Calculated properties

Compound & Symmetry & Theory & Result \\
\hline
Pb8ZnB6O18 & No. 148 & HSE06 & calculated min. direct gap 4.19 eV; calculated energy gap including spin-orbit interaction 3.89 eV; calculated lowest direct bandgap including spin-orbit interaction 4.06 eV \\
Ir2Zr3Si3 & No. 63 & r2SCAN & average Zr Bader charge 1.53 e; average Ir Bader charge -1.90 e; average Si Bader charge -0.26 e \\
Rh3Li5O8 & No. 2 & r2SCAN & saturation magnetisation μ_0M_s 0.16 T \\
C14H24Cu2O18 & No. 2 & r2SCAN+rVV10 & shear modulus G 12.7 GPa; Young's modulus of elasticity 32.1 GPa; Poisson's coefficient ν 0.27; density ρ 1.97 g cm⁻³; bulk modulus (K) 21.6 GPa; elastic anisotropy (universal index) 1.1 \\